Computed values

| Crystal | Space group | Method | Result |
|---|---|---|---|
| Mn2ZrNbO8 | Cmmm | r²SCAN+U | average Bader charge of Mn 1.98 e; average Bader charge of Zr 2.68 e; average Bader charge of Nb 2.86 e; average Bader charge of O -1.19 e |
| La6Co13Tl | I4/mcm | DFT-r2SCAN | average Bader charge of La 1.05 e; average Bader charge of Co -0.33 e; average Bader charge of Tl -2.01 e |
| La5P4S | I4/mmm | r²SCAN+rVV10 | average Bader charge of La 1.69 e; average Bader charge of P -1.75 e; average Bader charge of S -1.46 e |
| InAlS3 | P21/m | r²SCAN+rVV10 | average Bader charge of In 1.34 e; average Bader charge of Al 2.35 e; average Bader charge of S -1.23 e |
| CaYNi2In4 | Amm2 | DFT-r2SCAN | average Bader charge of Ca 1.35 e; average Bader charge of Y 1.62 e; average Bader charge of Ni -0.85 e; average Bader charge of In -0.32 e |
| Yb2AlSi2 | P4/mbm | DFT-r2SCAN | average Bader charge of Yb 1.30 e; average Bader charge of Al 0.68 e; average Bader charge of Si -1.64 e |
| Cs3Tm2BiTe6 | C2/m | r²SCAN+rVV10 | average Bader charge of Cs 0.75 e; average Bader charge of Tm 1.82 e; average Bader charge of Bi 0.91 e; average Bader charge of Te -1.13 e |
| NbTeI3 | P2/c | r²SCAN+rVV10 | average Bader charge of Nb 1.42 e; average Bader charge of Te -0.12 e; average Bader charge of I -0.43 e |
| RhAu3Zn4 | P4/mmm | DFT-r2SCAN | average Bader charge of Rh -0.52 e; average Bader charge of Au -0.60 e; average Bader charge of Zn 0.58 e |
| NiRu2Ir3 | C2/m | DFT-r2SCAN | average Bader charge of Ni 0.20 e; average Bader charge of Ru 0.22 e; average Bader charge of Ir -0.21 e |
| CaAu2Ga5 | Immm | DFT-r2SCAN | average Bader charge of Ca 1.45 e; average Bader charge of Au -1.18 e; average Bader charge of Ga 0.18 e |
| Ba4SrAu4 | C2/m | DFT-r2SCAN | average Bader charge of Ba 1.08 e; average Bader charge of Sr 1.39 e; average Bader charge of Au -1.43 e |